{"compound": "ReB2-type MnB2", "space_group": "P63/mmc", "method": "DFT (r2SCAN)", "ρ [g cm⁻³]": 5.53, "E_hull (compound itself excluded from the hull) [meV atom⁻¹]": 107, "crystal binding energy relative to isolated atoms [eV/atom]": 5.44, "total density of states (TDOS) at EF [per eV per atom]": 0.23, "lab value": "MnB2 (hexagonal, P6/mmm): density = 5.34 g/cm³ (theoretical density)"}
{"compound": "LaAgAl2", "space_group": "R-3m", "method": "DFT (r2SCAN)", "ρ [g cm⁻³]": 5.88, "E_hull (compound itself excluded from the hull) [meV atom⁻¹]": 17, "crystal binding energy relative to isolated atoms [eV/atom]": 3.94, "total density of states (TDOS) at EF [per eV per atom]": 0.51}
{"compound": "Hf5AgSn3", "space_group": "P63/mcm", "method": "DFT (r2SCAN)", "ρ [g cm⁻³]": 11.96, "E_hull (compound itself excluded from the hull) [meV atom⁻¹]": 25, "crystal binding energy relative to isolated atoms [eV/atom]": 5.33, "total density of states (TDOS) at EF [per eV per atom]": 0.63}
{"compound": "cubic GdZn", "space_group": "Pm-3m", "method": "DFT (r2SCAN)", "ρ [g cm⁻³]": 8.03, "E_hull (compound itself excluded from the hull) [meV atom⁻¹]": -12, "crystal binding energy relative to isolated atoms [eV/atom]": 3.09, "total density of states (TDOS) at EF [per eV per atom]": 0.61, "lab value": "density = 7.923 g/cm³ (CsCl type, powder, 302 K, X-ray diffraction)"}
{"compound": "triclinic Sb5Se5S2", "space_group": "P1", "method": "DFT (r2SCAN)", "ρ [g cm⁻³]": 4.74, "E_hull (compound itself excluded from the hull) [meV atom⁻¹]": 51, "crystal binding energy relative to isolated atoms [eV/atom]": 2.83}
{"compound": "orthorhombic NiInO3", "space_group": "Pnma", "method": "DFT (r2SCAN)", "ρ [g cm⁻³]": 7.32, "E_hull (compound itself excluded from the hull) [meV atom⁻¹]": 48, "crystal binding energy relative to isolated atoms [eV/atom]": 4.53, "total density of states (TDOS) at EF [per eV per atom]": 0.13}
{"compound": "hexagonal SrIn2As2", "space_group": "P63/mmc", "method": "r²SCAN+rVV10", "ρ [g cm⁻³]": 5.52, "E_hull (compound itself excluded from the hull) [meV atom⁻¹]": -61, "crystal binding energy relative to isolated atoms [eV/atom]": 3.47}
{"compound": "SrCaCdP2", "space_group": "Cmc21", "method": "DFT (r2SCAN)", "ρ [g cm⁻³]": 4.01, "E_hull (compound itself excluded from the hull) [meV atom⁻¹]": -28, "crystal binding energy relative to isolated atoms [eV/atom]": 3.47}
{"compound": "CeIrAsN", "space_group": "P4/nmm", "method": "DFT (r2SCAN)", "ρ [g cm⁻³]": 10.15, "E_hull (compound itself excluded from the hull) [meV atom⁻¹]": -60, "crystal binding energy relative to isolated atoms [eV/atom]": 5.85, "total density of states (TDOS) at EF [per eV per atom]": 0.55}
{"compound": "trigonal Ga4Al2O9", "space_group": "P-3c1", "method": "r²SCAN+rVV10", "ρ [g cm⁻³]": 5.74, "E_hull (compound itself excluded from the hull) [meV atom⁻¹]": 12, "crystal binding energy relative to isolated atoms [eV/atom]": 5.56}
{"compound": "tetragonal Fe3Zn4", "space_group": "I4/mmm", "method": "DFT (r2SCAN)", "ρ [g cm⁻³]": 7.81, "E_hull (compound itself excluded from the hull) [meV atom⁻¹]": 61, "crystal binding energy relative to isolated atoms [eV/atom]": 2.80, "total density of states (TDOS) at EF [per eV per atom]": 0.49}
{"compound": "rhombohedral SrBiFeTiO6", "space_group": "R3", "method": "DFT (r2SCAN)", "ρ [g cm⁻³]": 6.66, "E_hull (compound itself excluded from the hull) [meV atom⁻¹]": 28, "crystal binding energy relative to isolated atoms [eV/atom]": 5.49}
{"compound": "K2HgSnTe4", "space_group": "I-42m", "method": "r²SCAN+rVV10", "ρ [g cm⁻³]": 5.58, "E_hull (compound itself excluded from the hull) [meV atom⁻¹]": -24, "crystal binding energy relative to isolated atoms [eV/atom]": 2.70}
{"compound": "ScTaC2", "space_group": "R-3m", "method": "DFT (r2SCAN)", "ρ [g cm⁻³]": 8.87, "crystal binding energy relative to isolated atoms [eV/atom]": 7.63, "total density of states (TDOS) at EF [per eV per atom]": 0.121}
{"compound": "rhombohedral La2PSe", "space_group": "R-3m", "method": "r²SCAN+rVV10", "ρ [g cm⁻³]": 5.77, "E_hull (compound itself excluded from the hull) [meV atom⁻¹]": -12, "crystal binding energy relative to isolated atoms [eV/atom]": 5.80, "total density of states (TDOS) at EF [per eV per atom]": 0.39}
{"compound": "cubic Ho2V2O7", "space_group": "Fd-3m", "method": "DFT (r2SCAN)", "ρ [g cm⁻³]": 7.32, "E_hull (compound itself excluded from the hull) [meV atom⁻¹]": 50}
{"compound": "orthorhombic RbCuSe4", "space_group": "P212121", "method": "DFT (r2SCAN)", "ρ [g cm⁻³]": 4.61, "E_hull (compound itself excluded from the hull) [meV atom⁻¹]": -12, "crystal binding energy relative to isolated atoms [eV/atom]": 2.95}
{"compound": "HoCu3Fe4O12", "space_group": "Im-3", "method": "DFT (r2SCAN)", "ρ [g cm⁻³]": 6.66, "E_hull (compound itself excluded from the hull) [meV atom⁻¹]": 13, "total density of states (TDOS) at EF [per eV per atom]": 0.18}
{"compound": "Zn2GeSiAs4", "space_group": "I-4", "method": "r²SCAN+rVV10", "ρ [g cm⁻³]": 5.07, "E_hull (compound itself excluded from the hull) [meV atom⁻¹]": 0, "crystal binding energy relative to isolated atoms [eV/atom]": 3.30}
{"compound": "cubic UNi", "space_group": "I213", "method": "DFT (r2SCAN)", "ρ [g cm⁻³]": 15.42, "E_hull (compound itself excluded from the hull) [meV atom⁻¹]": 45, "crystal binding energy relative to isolated atoms [eV/atom]": 5.31, "total density of states (TDOS) at EF [per eV per atom]": 0.91}
{"compound": "telluronevskite (Bi3TeSe2)", "space_group": "P-3m1", "method": "r²SCAN+rVV10", "ρ [g cm⁻³]": 7.96, "E_hull (compound itself excluded from the hull) [meV atom⁻¹]": 3, "crystal binding energy relative to isolated atoms [eV/atom]": 2.89, "total density of states (TDOS) at EF [per eV per atom]": 0.05}
{"compound": "tetragonal LaInO", "space_group": "P4/nmm", "method": "r²SCAN+rVV10", "ρ [g cm⁻³]": 6.35, "E_hull (compound itself excluded from the hull) [meV atom⁻¹]": 46, "crystal binding energy relative to isolated atoms [eV/atom]": 5.54, "total density of states (TDOS) at EF [per eV per atom]": 0.48}
{"compound": "monoclinic In7Ga8Al16WO48", "space_group": "C2", "method": "DFT (r2SCAN)", "ρ [g cm⁻³]": 4.93, "E_hull (compound itself excluded from the hull) [meV atom⁻¹]": 133, "crystal binding energy relative to isolated atoms [eV/atom]": 5.53}
{"compound": "monoclinic Gd2O3", "space_group": "C2/m", "method": "DFT (r2SCAN)", "ρ [g cm⁻³]": 8.32, "E_hull (compound itself excluded from the hull) [meV atom⁻¹]": 21, "crystal binding energy relative to isolated atoms [eV/atom]": 7.01, "lab value": "density = 8.298 g/cm³ (monoclinic)"}
{"compound": "Y2Co7B3", "space_group": "P6/mmm", "method": "DFT (r2SCAN)", "ρ [g cm⁻³]": 7.48, "E_hull (compound itself excluded from the hull) [meV atom⁻¹]": 44, "crystal binding energy relative to isolated atoms [eV/atom]": 5.30, "total density of states (TDOS) at EF [per eV per atom]": 0.51}
{"compound": "cubic CsWN2", "space_group": "Fd-3m", "method": "r²SCANh", "ρ [g cm⁻³]": 6.95}
{"compound": "Ba24W7MoO48", "space_group": "Fm-3m", "method": "hybrid DFT (HSE06)", "ρ [g cm⁻³]": 6.56, "E_hull (compound itself excluded from the hull) [meV atom⁻¹]": 102}
{"compound": "CuMnVO4", "space_group": "Cmcm", "method": "r²SCAN+U+rVV10", "ρ [g cm⁻³]": 4.82, "E_hull (compound itself excluded from the hull) [meV atom⁻¹]": -2}
{"compound": "orthorhombic Pt3Sn2", "space_group": "Pnma", "method": "DFT (r2SCAN)", "ρ [g cm⁻³]": 14.57, "E_hull (compound itself excluded from the hull) [meV atom⁻¹]": 83, "crystal binding energy relative to isolated atoms [eV/atom]": 5.12, "total density of states (TDOS) at EF [per eV per atom]": 0.28}
{"compound": "cubic LiPtBi", "space_group": "F-43m", "method": "DFT (r2SCAN)", "ρ [g cm⁻³]": 10.75, "E_hull (compound itself excluded from the hull) [meV atom⁻¹]": 32, "crystal binding energy relative to isolated atoms [eV/atom]": 3.64, "total density of states (TDOS) at EF [per eV per atom]": 0.46}
{"compound": "hexagonal Y7Au3", "space_group": "P63mc", "method": "DFT (r2SCAN)", "ρ [g cm⁻³]": 7.14, "E_hull (compound itself excluded from the hull) [meV atom⁻¹]": 41, "crystal binding energy relative to isolated atoms [eV/atom]": 4.51, "total density of states (TDOS) at EF [per eV per atom]": 0.88}
{"compound": "rhombohedral KHf4S8", "space_group": "R-3m", "method": "r²SCAN+rVV10", "ρ [g cm⁻³]": 4.86, "E_hull (compound itself excluded from the hull) [meV atom⁻¹]": -5, "crystal binding energy relative to isolated atoms [eV/atom]": 5.85, "total density of states (TDOS) at EF [per eV per atom]": 0.33}